Relaxed structures from a DFT study of N on O's site next to N on O's site in Sc2O3 (Ia-3)

They can include metastable forms and reference structures, such as a clean host or a free molecule. Learned potentials proposed many of the starting structures, and made any amorphous part.

A periodic cell (N2O94Sc64, charge +3, net moment 1 μB), relaxed in HSE06:
160
Lattice="0 9.8249 9.8249 -9.8249 -9.8249 0 0 -9.8249 9.8249" pbc="T T T"
O -1.509 -1.169 1.062
O -3.856 -3.397 1.159
O -6.064 -5.981 1.508
Sc -4.577 -4.875 2.446
Sc -7.361 -7.361 2.45
Sc -2.478 -2.433 2.455
Sc -0.348 -0.006 2.455
O -8.649 -8.761 3.388
O -6.079 -3.849 3.399
O -3.745 -1.068 3.4
O -5.958 -8.319 3.739
O -3.879 -6.411 3.768
O -8.31 -6.076 3.838
O -3.399 -3.744 3.845
O -1.074 -1.523 3.751
O -1.515 1.164 3.839
Sc -4.912 -2.46 4.57
Sc -0.001 2.458 4.552
Sc -7.367 -9.474 4.886
Sc -7.372 -4.563 4.902
Sc -2.455 -0.348 4.903
Sc -2.464 -5.233 4.955
Sc -4.915 -7.384 5.276
Sc -0.009 -2.429 5.294
O -8.3 -10.984 5.98
O -3.378 -8.653 5.97
O -6.412 -6.081 5.966
O -1.511 -3.739 5.987
O -3.411 1.17 5.968
O -8.755 -8.292 6.086
O -1.06 -6.422 6.082
O -5.984 -3.398 6.082
O -3.842 -1.515 6.081
O -1.072 3.384 6.094
O -8.657 -13.665 6.428
O -6.067 -8.76 6.415
O -3.738 -5.981 6.428
O -8.662 -3.847 6.434
O -1.165 -1.063 6.437
Sc -9.441 -9.876 7.334
Sc -7.292 -7.382 7.32
Sc -5.229 -4.904 7.332
Sc -4.594 -0.01 7.335
Sc -2.542 2.471 7.319
Sc -0.386 4.979 7.329
Sc -7.358 -12.287 7.374
Sc -4.553 -9.83 7.376
Sc -2.444 -7.367 7.383
Sc -0.338 -4.913 7.388
Sc -2.453 -2.476 7.354
Sc -7.373 -2.44 7.357
O -8.656 -15.807 8.317
O -6.076 -10.886 8.307
O -1.17 -8.751 8.316
O -8.622 -5.924 8.33
O -3.742 -3.84 8.306
O -6.082 -1.075 8.307
O -1.205 1.026 8.332
O -5.952 -6.41 8.635
O -3.872 1.495 8.637
O -8.745 -11.333 8.663
O -8.284 -8.654 8.696
O -3.851 -8.309 8.655
O -1.07 -3.377 8.665
O -8.753 -1.537 8.669
O -1.551 3.756 8.705
O -1.086 6.428 8.663
O -6.433 -13.567 8.751
O -3.397 -10.991 8.753
O -1.515 -6.071 8.767
O -6.412 -3.729 8.759
O -3.411 -1.186 8.756
Sc -0.014 2.476 8.999
Sc -4.917 -12.278 9.463
Sc -0.001 -7.367 9.489
Sc -4.911 -2.458 9.472
Sc -7.259 -5.185 9.74
Sc -2.558 0.265 9.74
Sc -7.372 -15.085 9.827
Sc -7.354 -10.176 9.824
Sc -2.455 -9.473 9.827
Sc -2.454 -4.557 9.825
Sc -7.368 -0.356 9.826
Sc -2.478 5.274 9.825
Sc -9.811 -12.267 10.177
Sc -4.912 -7.382 10.169
Sc -4.911 2.469 10.166
Sc -0.017 7.359 10.174
O -8.316 -13.565 10.888
O -6.458 -8.652 10.926
O -3.439 -6.072 10.891
O -8.377 -3.932 10.94
O -1.456 -0.999 10.94
O -6.38 1.159 10.89
O -3.361 3.737 10.924
O -8.749 -16.249 10.998
O -5.975 -11.339 10.984
O -1.075 -8.31 10.998
O -3.847 -3.383 10.988
O -5.978 -1.53 10.989
N -9.211 -7.244 11.129
N -0.368 1.954 11.149
O -3.759 -8.757 11.334
O -6.179 -5.994 11.326
O -1.173 -3.79 11.339
O -8.652 -1.127 11.34
O -3.636 1.077 11.322
O -8.632 -10.901 11.359
O -1.197 5.996 11.357
Sc -9.478 -14.729 12.28
Sc -7.35 -12.299 12.281
Sc -5.247 -9.865 12.275
Sc -2.464 -7.375 12.277
Sc -4.574 -4.91 12.278
Sc -7.339 -2.456 12.277
Sc -2.481 -2.451 12.277
Sc -5.249 -0.002 12.278
Sc -7.226 -7.433 12.429
Sc -2.595 2.516 12.422
Sc -9.567 -4.729 12.455
Sc -0.259 -0.158 12.457
O -1.177 -5.975 13.217
O -6.086 -3.852 13.222
O -3.742 -1.06 13.223
O -1.203 3.85 13.244
O -8.607 -8.796 13.306
O -8.752 -13.213 13.576
O -5.932 -8.345 13.603
O -3.867 -6.418 13.565
O -8.346 -6.062 13.563
O -3.4 -3.741 13.646
O -8.757 -3.344 13.604
O -1.074 -1.563 13.606
O -6.428 -1.171 13.644
O -1.492 1.152 13.6
O -6.421 -11.005 13.676
Sc -9.821 -7.378 14.406
Sc -4.912 -2.456 14.384
Sc -2.461 -5.26 14.712
Sc -7.35 -9.516 14.795
Sc -7.355 -4.556 14.757
Sc -2.471 -0.355 14.759
Sc -9.819 -12.299 15.115
Sc -4.912 -7.356 15.101
O -8.315 -11.001 15.823
O -6.456 -6.084 15.787
O -1.528 -3.747 15.803
O -8.764 -8.31 15.927
O -5.986 -3.398 15.895
O -3.847 -1.514 15.898
O -3.763 -5.974 16.241
O -6.082 -8.75 16.268
O -1.17 -1.069 16.257
Sc -9.487 -9.823 17.217
Sc -7.381 -7.37 17.212
Sc -5.277 -4.903 17.199
Sc -2.473 -2.444 17.199
O -3.755 -3.847 18.131
O -5.971 -6.423 18.48
O -8.311 -8.666 18.602

A periodic cell (N2O94Sc64, charge +2, net moment 2 μB), relaxed in HSE06:
160
Lattice="0 9.8249 9.8249 -9.8249 -9.8249 0 0 -9.8249 9.8249" pbc="T T T"
O -1.511 -1.171 1.064
O -3.849 -3.396 1.161
O -6.065 -5.981 1.513
Sc -7.358 -7.363 2.449
Sc -4.568 -4.886 2.452
Sc -2.47 -2.444 2.456
Sc -0.351 -0.007 2.452
O -8.65 -8.76 3.38
O -6.08 -3.845 3.396
O -3.747 -1.066 3.396
O -5.961 -8.319 3.737
O -1.072 -1.519 3.749
O -3.859 -6.414 3.76
O -8.309 -6.077 3.835
O -1.518 1.166 3.835
O -3.402 -3.738 3.851
Sc -0.001 2.457 4.543
Sc -4.913 -2.456 4.566
Sc -7.366 -9.475 4.886
Sc -7.371 -4.562 4.902
Sc -2.456 -0.349 4.902
Sc -2.47 -5.232 4.961
Sc -4.907 -7.381 5.267
Sc -0.004 -2.446 5.277
O -8.303 -10.988 5.975
O -3.383 -8.655 5.982
O -6.416 -6.08 5.964
O -1.513 -3.736 5.998
O -3.411 1.17 5.964
O -8.754 -8.298 6.071
O -1.064 -6.425 6.111
O -5.983 -3.396 6.08
O -3.843 -1.514 6.08
O -1.073 3.388 6.071
O -8.659 -13.666 6.432
O -6.07 -8.759 6.414
O -3.746 -5.987 6.438
O -8.66 -3.849 6.433
O -1.166 -1.061 6.433
Sc -9.447 -9.863 7.336
Sc -7.314 -7.381 7.323
Sc -5.238 -4.907 7.337
Sc -4.589 -0.004 7.337
Sc -2.512 2.47 7.323
Sc -0.379 4.952 7.336
Sc -7.36 -12.287 7.371
Sc -4.555 -9.83 7.373
Sc -2.451 -7.367 7.39
Sc -0.342 -4.911 7.393
Sc -2.451 -2.468 7.357
Sc -7.375 -2.443 7.357
O -8.655 -15.806 8.32
O -6.077 -10.889 8.306
O -1.171 -8.754 8.32
O -8.634 -5.947 8.344
O -3.745 -3.837 8.306
O -6.082 -1.074 8.306
O -1.192 1.036 8.344
O -5.96 -6.413 8.635
O -3.867 1.502 8.635
O -8.75 -11.336 8.659
O -8.281 -8.661 8.692
O -3.856 -8.312 8.663
O -1.075 -3.376 8.671
O -8.752 -1.535 8.671
O -1.545 3.75 8.692
O -1.077 6.425 8.659
O -6.43 -13.568 8.753
O -3.396 -10.992 8.753
O -1.516 -6.07 8.781
O -6.416 -3.734 8.756
O -3.411 -1.177 8.756
Sc -0.001 2.457 9.145
Sc -4.913 -12.28 9.467
Sc -0.001 -7.368 9.489
Sc -4.913 -2.455 9.472
Sc -7.284 -5.192 9.744
Sc -2.543 0.281 9.744
Sc -7.367 -15.085 9.829
Sc -7.36 -10.177 9.821
Sc -2.46 -9.475 9.829
Sc -2.46 -4.552 9.829
Sc -7.366 -0.358 9.829
Sc -2.466 5.266 9.82
Sc -9.815 -12.262 10.18
Sc -4.927 -7.381 10.172
Sc -4.9 2.47 10.172
Sc -0.011 7.352 10.18
O -8.316 -13.564 10.889
O -6.454 -8.659 10.913
O -3.449 -6.07 10.89
O -8.356 -3.89 10.922
O -1.471 -1.021 10.922
O -6.377 1.159 10.89
O -3.372 3.749 10.913
O -8.748 -16.251 10.997
O -5.977 -11.339 10.986
O -1.078 -8.309 10.997
O -3.847 -3.381 10.99
O -5.98 -1.53 10.989
N -9.359 -6.945 11.235
N -0.468 2.035 11.236
O -3.761 -8.754 11.338
O -6.196 -5.993 11.326
O -1.172 -3.793 11.342
O -8.655 -1.117 11.342
O -3.63 1.083 11.325
O -8.638 -10.896 11.355
O -1.189 5.986 11.355
Sc -9.476 -14.729 12.277
Sc -7.357 -12.291 12.281
Sc -5.258 -9.85 12.277
Sc -2.468 -7.372 12.274
Sc -4.582 -4.909 12.278
Sc -7.358 -2.469 12.28
Sc -2.469 -2.441 12.28
Sc -5.244 -0.001 12.278
Sc -7.31 -7.437 12.38
Sc -9.553 -4.834 12.394
Sc -0.273 -0.076 12.394
Sc -2.516 2.526 12.38
O -1.177 -5.975 13.205
O -6.086 -3.851 13.223
O -3.74 -1.059 13.223
O -8.623 -8.799 13.31
O -1.203 3.888 13.31
O -8.754 -13.217 13.574
O -5.967 -8.322 13.585
O -3.866 -6.417 13.562
O -8.322 -6.077 13.64
O -3.4 -3.74 13.646
O -8.765 -3.381 13.587
O -1.062 -1.53 13.587
O -6.426 -1.171 13.646
O -1.504 1.166 13.64
O -6.424 -10.997 13.676
Sc -4.913 -2.455 14.384
Sc -0.001 2.457 14.424
Sc -2.46 -5.26 14.712
Sc -7.356 -9.503 14.786
Sc -7.366 -4.562 14.752
Sc -2.461 -0.348 14.753
Sc -9.822 -12.29 15.102
Sc -4.919 -7.354 15.092
O -8.313 -10.999 15.823
O -6.443 -6.08 15.807
O -1.523 -3.747 15.8
O -8.763 -8.31 15.936
O -5.983 -3.395 15.898
O -3.844 -1.515 15.898
O -3.756 -5.977 16.239
O -6.081 -8.749 16.263
O -1.167 -1.07 16.257
Sc -9.484 -9.825 17.218
Sc -7.375 -7.368 17.214
Sc -5.272 -4.906 17.198
Sc -2.467 -2.448 17.196
O -3.75 -3.846 18.131
O -5.97 -6.424 18.488
O -8.31 -8.665 18.606

A periodic cell (N2O94Sc64, charge +1, net moment 1 μB), relaxed in HSE06:
160
Lattice="0 9.8249 9.8249 -9.8249 -9.8249 0 0 -9.8249 9.8249" pbc="T T T"
O -1.511 -1.174 1.065
O -3.846 -3.397 1.165
O -6.063 -5.982 1.519
Sc -7.354 -7.365 2.448
Sc -4.556 -4.9 2.459
Sc -2.464 -2.455 2.456
Sc -0.352 -0.009 2.451
O -8.649 -8.761 3.371
O -6.077 -3.843 3.394
O -3.748 -1.068 3.394
O -5.961 -8.319 3.733
O -1.07 -1.519 3.745
O -3.838 -6.422 3.757
O -8.307 -6.076 3.832
O -1.518 1.165 3.832
O -3.4 -3.74 3.855
Sc 0 2.457 4.535
Sc -4.913 -2.455 4.562
Sc -7.364 -9.477 4.886
Sc -7.369 -4.559 4.901
Sc -2.457 -0.352 4.901
Sc -2.469 -5.242 4.96
Sc -4.899 -7.38 5.261
Sc -0.001 -2.456 5.268
O -8.302 -10.992 5.97
O -3.39 -8.658 5.997
O -6.412 -6.078 5.957
O -1.514 -3.739 6.002
O -3.413 1.168 5.957
O -8.754 -8.302 6.053
O -1.067 -6.426 6.126
O -5.982 -3.396 6.08
O -3.843 -1.515 6.08
O -1.071 3.392 6.053
O -8.661 -13.665 6.439
O -6.072 -8.761 6.408
O -3.748 -5.989 6.445
O -8.66 -3.842 6.422
O -1.165 -1.069 6.422
Sc -9.453 -9.849 7.336
Sc -7.334 -7.378 7.322
Sc -5.246 -4.911 7.344
Sc -4.58 0.001 7.343
Sc -2.491 2.467 7.323
Sc -0.372 4.939 7.336
Sc -7.362 -12.284 7.373
Sc -4.559 -9.828 7.374
Sc -2.456 -7.368 7.395
Sc -0.346 -4.909 7.397
Sc -2.449 -2.462 7.359
Sc -7.377 -2.449 7.359
O -8.654 -15.805 8.324
O -6.078 -10.893 8.309
O -1.171 -8.755 8.324
O -8.628 -5.938 8.308
O -3.746 -3.836 8.306
O -6.079 -1.075 8.306
O -1.198 1.027 8.309
O -5.965 -6.422 8.634
O -3.861 1.511 8.634
O -8.755 -11.338 8.658
O -8.272 -8.672 8.676
O -3.858 -8.313 8.672
O -1.077 -3.376 8.675
O -8.749 -1.535 8.675
O -1.553 3.761 8.676
O -1.071 6.427 8.658
O -6.429 -13.569 8.756
O -3.397 -10.992 8.756
O -1.517 -6.07 8.789
O -6.422 -3.744 8.758
O -3.404 -1.168 8.758
Sc 0 2.457 9.229
Sc -4.913 -12.28 9.474
Sc 0 -7.368 9.49
Sc -4.913 -2.456 9.47
Sc -7.322 -5.218 9.739
Sc -2.505 0.306 9.739
Sc -7.362 -15.085 9.832
Sc -7.368 -10.17 9.818
Sc -2.464 -9.476 9.832
Sc -2.462 -4.547 9.833
Sc -7.363 -0.363 9.833
Sc -2.457 5.26 9.818
Sc -9.818 -12.251 10.186
Sc -4.941 -7.379 10.178
Sc -4.885 2.469 10.178
Sc -0.007 7.341 10.186
O -8.314 -13.561 10.889
O -6.453 -8.663 10.91
O -3.453 -6.068 10.889
O -8.347 -3.879 10.914
O -1.478 -1.031 10.914
O -6.372 1.158 10.889
O -3.372 3.753 10.91
O -8.746 -16.251 10.997
O -5.979 -11.338 10.99
O -1.079 -8.309 10.997
O -3.846 -3.379 10.99
O -5.98 -1.531 10.99
N -9.317 -6.913 11.204
N -0.508 2.005 11.205
O -3.762 -8.753 11.344
O -6.203 -5.992 11.326
O -1.17 -3.793 11.345
O -8.655 -1.118 11.345
O -3.622 1.082 11.326
O -8.643 -10.884 11.356
O -1.182 5.974 11.356
Sc -9.474 -14.726 12.276
Sc -7.362 -12.281 12.281
Sc -5.269 -9.835 12.284
Sc -7.381 -7.422 12.347
Sc -2.471 -7.37 12.273
Sc -4.588 -4.909 12.275
Sc -7.366 -2.482 12.283
Sc -2.459 -2.429 12.283
Sc -5.237 -0.001 12.275
Sc -2.444 2.512 12.347
Sc -9.536 -4.912 12.362
Sc -0.29 0.002 12.362
O -1.176 -5.975 13.196
O -6.084 -3.852 13.227
O -3.741 -1.058 13.227
O -8.635 -8.8 13.328
O -1.19 3.89 13.328
O -8.755 -13.216 13.57
O -5.988 -8.314 13.582
O -3.865 -6.417 13.558
O -3.401 -3.738 13.644
O -8.762 -3.398 13.581
O -1.063 -1.512 13.581
O -6.424 -1.172 13.644
O -6.426 -10.995 13.68
O -8.306 -6.081 13.693
O -1.519 1.171 13.693
Sc -4.913 -2.455 14.385
Sc 0 2.457 14.435
Sc -2.461 -5.258 14.711
Sc -7.356 -9.494 14.784
Sc -7.371 -4.562 14.755
Sc -2.455 -0.348 14.755
Sc -4.926 -7.355 15.085
Sc 0.001 -2.454 15.093
O -8.312 -10.996 15.827
O -6.436 -6.078 15.823
O -1.523 -3.743 15.795
O -5.98 -3.393 15.904
O -3.845 -1.517 15.903
O -8.759 -8.309 15.95
O -3.753 -5.974 16.234
O -6.078 -8.747 16.269
O -1.165 -1.07 16.264
Sc -9.48 -9.827 17.222
Sc -7.369 -7.367 17.22
Sc -5.266 -4.908 17.199
Sc -2.464 -2.451 17.198
O -3.748 -3.843 18.134
O -5.967 -6.422 18.497
O -8.309 -8.666 18.614

A periodic cell (N2O94Sc64, charge +3, net moment 1 μB), relaxed in DD-r2SCAN (23.5% exact exchange):
160
Lattice="0 9.7988 9.7988 -9.7988 -9.7988 0 0 -9.7988 9.7988" pbc="T T T"
O -1.506 -1.166 1.059
O -3.848 -3.387 1.158
O -6.049 -5.964 1.505
Sc -7.343 -7.341 2.445
Sc -4.567 -4.863 2.442
Sc -2.472 -2.426 2.449
Sc -0.346 -0.006 2.449
O -8.627 -8.737 3.38
O -6.063 -3.839 3.391
O -3.736 -1.064 3.392
O -5.943 -8.295 3.729
O -1.072 -1.519 3.741
O -3.87 -6.393 3.759
O -8.288 -6.06 3.83
O -3.389 -3.733 3.836
O -1.513 1.162 3.831
Sc -0.002 2.452 4.543
Sc -4.9 -2.453 4.56
Sc -7.347 -9.451 4.875
Sc -2.459 -5.218 4.943
Sc -7.353 -4.552 4.89
Sc -2.45 -0.345 4.891
Sc -4.903 -7.363 5.261
Sc -0.01 -2.423 5.278
O -8.279 -10.955 5.964
O -3.37 -8.629 5.954
O -6.397 -6.064 5.951
O -1.508 -3.729 5.972
O -3.402 1.167 5.954
O -8.734 -8.269 6.074
O -1.058 -6.405 6.068
O -5.968 -3.387 6.067
O -3.833 -1.512 6.066
O -1.069 3.375 6.082
O -8.635 -13.628 6.412
O -6.052 -8.737 6.4
O -3.729 -5.964 6.413
O -8.639 -3.837 6.418
O -1.164 -1.059 6.421
Sc -9.42 -9.85 7.315
Sc -7.274 -7.361 7.302
Sc -5.215 -4.889 7.314
Sc -2.448 -2.468 7.336
Sc -7.353 -2.434 7.339
Sc -4.584 -0.011 7.318
Sc -2.536 2.464 7.302
Sc -0.384 4.966 7.311
Sc -7.34 -12.254 7.355
Sc -4.543 -9.803 7.356
Sc -2.44 -7.347 7.364
Sc -0.337 -4.898 7.369
O -8.633 -15.763 8.296
O -6.062 -10.855 8.285
O -1.168 -8.729 8.295
O -8.6 -5.907 8.308
O -3.733 -3.83 8.285
O -6.067 -1.071 8.286
O -1.204 1.023 8.309
O -8.724 -11.302 8.64
O -3.843 -8.286 8.633
O -5.937 -6.393 8.614
O -1.068 -3.366 8.643
O -8.731 -1.533 8.647
O -3.863 1.492 8.616
O -1.083 6.412 8.64
O -6.417 -13.53 8.729
O -3.389 -10.962 8.731
O -8.263 -8.629 8.678
O -1.512 -6.054 8.746
O -6.397 -3.718 8.737
O -3.401 -1.183 8.734
O -1.549 3.746 8.685
Sc -0.015 2.47 8.975
Sc -4.904 -12.245 9.441
Sc -4.899 -2.451 9.449
Sc -0.002 -7.347 9.467
Sc -7.243 -5.17 9.718
Sc -2.55 0.265 9.717
Sc -7.353 -15.043 9.802
Sc -7.335 -10.147 9.799
Sc -2.45 -9.449 9.801
Sc -2.449 -4.547 9.801
Sc -7.35 -0.352 9.801
Sc -2.473 5.259 9.8
Sc -9.787 -12.233 10.149
Sc -4.901 -7.362 10.141
Sc -4.899 2.463 10.138
Sc -0.017 7.34 10.146
O -8.295 -13.528 10.86
O -6.444 -8.627 10.898
O -3.431 -6.056 10.862
O -8.354 -3.918 10.911
O -1.453 -0.997 10.911
O -6.365 1.157 10.861
O -3.352 3.726 10.896
O -8.728 -16.206 10.97
O -5.96 -11.308 10.956
O -1.073 -8.287 10.971
O -3.838 -3.374 10.96
O -5.962 -1.526 10.961
N -9.2 -7.206 11.106
N -0.369 1.951 11.124
O -8.609 -10.869 11.329
O -3.751 -8.734 11.306
O -6.164 -5.976 11.299
O -1.171 -3.78 11.311
O -8.63 -1.122 11.312
O -3.628 1.074 11.295
O -1.195 5.978 11.327
Sc -9.456 -14.689 12.248
Sc -7.331 -12.266 12.248
Sc -5.233 -9.837 12.244
Sc -2.459 -7.355 12.246
Sc -4.564 -4.896 12.246
Sc -7.322 -2.451 12.245
Sc -2.474 -2.443 12.245
Sc -5.234 -0.002 12.246
Sc -7.209 -7.411 12.398
Sc -9.544 -4.722 12.42
Sc -0.255 -0.154 12.424
Sc -2.586 2.507 12.389
O -1.175 -5.958 13.183
O -6.072 -3.842 13.187
O -3.732 -1.056 13.188
O -1.2 3.839 13.21
O -8.585 -8.77 13.27
O -8.73 -13.177 13.54
O -3.859 -6.401 13.529
O -8.323 -6.045 13.533
O -6.406 -10.975 13.641
O -5.917 -8.323 13.569
O -3.392 -3.73 13.612
O -8.735 -3.336 13.568
O -1.072 -1.558 13.57
O -6.412 -1.167 13.61
O -1.489 1.149 13.566
Sc -4.901 -2.449 14.348
Sc -9.796 -7.358 14.373
Sc -2.456 -5.244 14.674
Sc -7.338 -4.545 14.718
Sc -2.465 -0.352 14.72
Sc -7.33 -9.491 14.757
Sc -9.794 -12.266 15.074
Sc -4.9 -7.336 15.061
O -6.44 -6.068 15.746
O -8.294 -10.971 15.781
O -1.525 -3.736 15.761
O -8.742 -8.288 15.885
O -5.97 -3.388 15.854
O -3.838 -1.509 15.857
O -6.067 -8.726 16.227
O -3.753 -5.957 16.199
O -1.168 -1.065 16.215
Sc -9.464 -9.797 17.172
Sc -7.362 -7.35 17.168
Sc -5.262 -4.889 17.153
Sc -2.467 -2.437 17.154
O -3.746 -3.837 18.083
O -5.955 -6.406 18.432
O -8.29 -8.642 18.554

A periodic cell (N2O94Sc64, charge +2, net moment 2 μB), relaxed in DD-r2SCAN (23.5% exact exchange):
160
Lattice="0 9.7988 9.7988 -9.7988 -9.7988 0 0 -9.7988 9.7988" pbc="T T T"
O -1.507 -1.169 1.062
O -3.839 -3.387 1.16
O -6.049 -5.965 1.511
Sc -7.339 -7.345 2.445
Sc -4.557 -4.874 2.448
Sc -0.348 -0.008 2.448
Sc -2.463 -2.439 2.451
O -8.626 -8.738 3.373
O -6.063 -3.836 3.389
O -3.737 -1.063 3.389
O -5.944 -8.296 3.728
O -1.069 -1.517 3.74
O -3.849 -6.397 3.752
O -8.286 -6.062 3.828
O -3.392 -3.729 3.843
O -1.514 1.162 3.828
Sc -0.001 2.45 4.535
Sc -4.9 -2.45 4.557
Sc -7.346 -9.453 4.876
Sc -7.351 -4.552 4.891
Sc -2.45 -0.347 4.891
Sc -2.464 -5.217 4.95
Sc -4.893 -7.361 5.253
Sc -0.005 -2.441 5.263
O -6.399 -6.064 5.949
O -3.401 1.165 5.949
O -8.28 -10.961 5.959
O -3.374 -8.632 5.967
O -1.509 -3.727 5.983
O -8.731 -8.277 6.058
O -1.061 -6.409 6.097
O -5.967 -3.387 6.067
O -3.833 -1.512 6.066
O -1.069 3.378 6.058
O -8.636 -13.631 6.417
O -6.054 -8.737 6.399
O -3.736 -5.972 6.425
O -8.636 -3.841 6.417
O -1.164 -1.058 6.417
Sc -9.425 -9.837 7.317
Sc -7.295 -7.361 7.305
Sc -5.223 -4.894 7.321
Sc -2.445 -2.461 7.34
Sc -7.355 -2.438 7.34
Sc -4.577 -0.005 7.321
Sc -2.506 2.462 7.305
Sc -0.375 4.938 7.317
Sc -7.34 -12.255 7.353
Sc -4.545 -9.804 7.354
Sc -2.445 -7.348 7.372
Sc -0.34 -4.898 7.375
O -8.632 -15.764 8.299
O -6.061 -10.861 8.285
O -1.168 -8.733 8.299
O -8.611 -5.931 8.32
O -3.735 -3.828 8.285
O -6.065 -1.071 8.286
O -1.189 1.031 8.32
O -8.728 -11.306 8.637
O -3.847 -8.29 8.642
O -5.945 -6.397 8.615
O -1.071 -3.368 8.65
O -8.729 -1.532 8.649
O -3.855 1.498 8.615
O -1.073 6.407 8.637
O -6.414 -13.533 8.732
O -3.387 -10.964 8.732
O -8.259 -8.638 8.671
O -6.4 -3.725 8.736
O -3.4 -1.174 8.736
O -1.541 3.739 8.671
O -1.513 -6.056 8.76
Sc -0.001 2.45 9.119
Sc -4.9 -12.249 9.446
Sc -0.001 -7.349 9.467
Sc -4.9 -2.45 9.451
Sc -7.267 -5.179 9.723
Sc -2.533 0.28 9.722
Sc -7.347 -15.044 9.805
Sc -7.341 -10.148 9.796
Sc -2.453 -9.453 9.804
Sc -2.453 -4.544 9.806
Sc -7.347 -0.356 9.806
Sc -2.459 5.249 9.796
Sc -4.914 -7.362 10.145
Sc -4.886 2.464 10.145
Sc -9.789 -12.23 10.152
Sc -0.011 7.331 10.152
O -8.293 -13.529 10.86
O -6.439 -8.636 10.885
O -3.439 -6.055 10.862
O -8.333 -3.879 10.894
O -1.467 -1.021 10.894
O -6.361 1.156 10.862
O -3.361 3.738 10.885
O -8.726 -16.209 10.97
O -5.961 -11.31 10.959
O -1.074 -8.288 10.97
O -3.837 -3.373 10.963
O -5.963 -1.526 10.963
N -9.334 -6.924 11.204
N -0.466 2.027 11.204
O -8.614 -10.867 11.327
O -3.751 -8.733 11.31
O -6.179 -5.977 11.3
O -1.168 -3.785 11.315
O -8.632 -1.114 11.315
O -3.621 1.078 11.299
O -1.186 5.967 11.327
Sc -9.453 -14.69 12.246
Sc -7.337 -12.259 12.25
Sc -5.242 -9.824 12.247
Sc -2.462 -7.353 12.244
Sc -4.572 -4.897 12.246
Sc -7.339 -2.464 12.249
Sc -2.461 -2.435 12.249
Sc -5.228 -0.002 12.246
Sc -7.292 -7.417 12.349
Sc -2.507 2.518 12.348
Sc -9.53 -4.824 12.362
Sc -0.27 -0.075 12.362
O -1.174 -5.96 13.172
O -6.071 -3.843 13.189
O -3.729 -1.056 13.189
O -8.599 -8.776 13.276
O -1.2 3.877 13.276
O -8.731 -13.182 13.539
O -3.856 -6.402 13.527
O -6.408 -10.969 13.642
O -5.95 -8.301 13.551
O -8.299 -6.062 13.606
O -3.391 -3.731 13.612
O -8.741 -3.372 13.552
O -1.058 -1.527 13.552
O -6.409 -1.168 13.612
O -1.501 1.163 13.606
Sc -4.9 -2.45 14.349
Sc -0.001 2.45 14.39
Sc -7.336 -9.481 14.749
Sc -2.454 -5.245 14.675
Sc -7.347 -4.553 14.714
Sc -2.453 -0.346 14.714
Sc -9.796 -12.257 15.061
Sc -4.907 -7.336 15.052
O -8.291 -10.971 15.782
O -6.427 -6.065 15.766
O -1.52 -3.737 15.758
O -8.739 -8.289 15.896
O -5.966 -3.387 15.858
O -3.834 -1.512 15.858
O -6.064 -8.726 16.223
O -3.746 -5.96 16.198
O -1.164 -1.067 16.216
Sc -9.46 -9.8 17.174
Sc -7.355 -7.35 17.171
Sc -5.256 -4.894 17.153
Sc -2.46 -2.443 17.152
O -3.739 -3.838 18.084
O -5.953 -6.408 18.441
O -8.287 -8.643 18.559
